DFT-HSE06 run on LiCu2Rh3S6 (space group R-3) finished: volume per atom = 15.3 Å³/atom
DFT-PBEsol run on Co10SiGe (space group C2/m) (remark: doubtful: it relaxed to a cell whose proportions differ from the given one's by over 8%) finished: volume per atom = 10.5 Å³/atom
DFT (LDA) run on K2Ag2TiS4 (space group C222) finished: volume per atom = 23.0 Å³/atom
Tersoff (force field) run on GeSi7 (space group P-4m2), ε_biax = +4.5% in the (001) plane finished: volume per atom = 21.2 Å³/atom
PET-OMAD-S (machine-learned potential) run on PdAu (space group Pmma) finished: volume per atom = 15.7 Å³/atom
DFT-PBEsol run on Li2ThSnSe4 (space group P2/m), ε_biax = -1% in the (001) plane finished: volume per atom = 23.7 Å³/atom
r2SCAN+D3(BJ) run on Re2MoS5Te (space group P3m1) (remark: doubtful) finished: volume per atom = 18.8 Å³/atom
MACE-MPA-0 (machine-learned potential) run on Cd3SnSe4 (space group I-42m), uniaxial [100] strain of +2% finished: volume per atom = 32.6 Å³/atom